{"compound": "CoPSe", "space_group": "P21/c", "system": "biaxial ε∥ = +1.2%, (100) plane", "method": "HSE06", "distance from Co to its farthest first-shell neighbor [Å]": 2.411, "out-of-plane strain ε⊥ for the (100) orientation [%]": -0.370}
{"compound": "FeCo3Ni4", "space_group": "Immm", "system": "-0.8% biaxial strain in the (100) plane", "method": "r²SCAN", "distance from Co to its farthest first-shell neighbor [Å]": 2.498, "out-of-plane strain ε⊥ for the (100) orientation [%]": 0.995}
{"compound": "TaMoIr2Co4", "space_group": "Cmmm", "system": "under uniaxial strain of +0.75% in the [001] direction", "method": "GGA-PBEsol", "distance from Co to its farthest first-shell neighbor [Å]": 2.627, "average transverse strain [%]": -0.245}
{"compound": "MoRu4Co3", "space_group": "Cmm2", "system": "at 4.5 GPa", "method": "r²SCAN", "distance from Co to its farthest first-shell neighbor [Å]": 2.700, "relative volume change [%]": -1.602}
{"compound": "FeCo2B", "space_group": "Pnma", "method": "GGA-PBEsol", "distance from Co to its farthest first-shell neighbor [Å]": 2.032}
{"compound": "Co2Se3", "space_group": "P21/m", "system": "under uniaxial strain of +1% in the [001] direction", "method": "r²SCAN", "distance from Co to its farthest first-shell neighbor [Å]": 2.809}
{"compound": "CoGaGe", "space_group": "Pnma", "system": "biaxial ε∥ = -0.75%, (001) plane", "method": "r²SCAN", "distance from Co to its farthest first-shell neighbor [Å]": 2.656, "out-of-plane strain ε⊥ for the (001) orientation [%]": 0.727}
{"compound": "CuCoP2O7", "space_group": "C2", "system": "at 16 GPa", "method": "GGA-PBEsol", "distance from Co to its farthest first-shell neighbor [Å]": 1.973, "relative volume change [%]": -9.207}
{"compound": "Cr4CoNiB4", "space_group": "Pmmm", "method": "r²SCAN", "distance from Co to its farthest first-shell neighbor [Å]": 1.991}
{"compound": "CoPd2", "space_group": "Immm", "system": "biaxial ε∥ = +0.75%, (001) plane", "method": "GGA-PBEsol", "distance from Co to its farthest first-shell neighbor [Å]": 2.710, "out-of-plane strain ε⊥ for the (001) orientation [%]": -0.679}
{"compound": "Mn3Co5", "space_group": "Pmm2", "system": "biaxial ε∥ = +1.5%, (001) plane", "method": "GGA-PBEsol", "distance from Co to its farthest first-shell neighbor [Å]": 2.456, "out-of-plane strain ε⊥ for the (001) orientation [%]": -0.893}
{"compound": "RuCoNi2", "space_group": "Imm2", "method": "GGA-PBEsol", "distance from Co to its farthest first-shell neighbor [Å]": 2.545}